1. ordered SrHf₀.₇₅Zr₀.₂₅O₃ (space group P1̄, no. 2): HSE calculated widest DOS gap near the Fermi level E_F 5.653 eV, calculated HOMO-LUMO gap 5.653 eV
2. TiClI₂ (space group Cmcm, no. 63): HSE06+D3(BJ) calculated widest DOS gap near the Fermi level E_F 1.693 eV, calculated HOMO-LUMO gap 1.693 eV, highest spin moment of any atom 0.872 μ_B